compound	space group	method	result	lab value
HgCdSBr	Cmmm	HSEsol	volume per atom 26.8 Å3/atom	-
rock-salt zirconium(III) nitride	Fm3̄m	optB86b-vdW	unit-cell edge length a 4.576 Å	a = 4.61 Å (rock salt)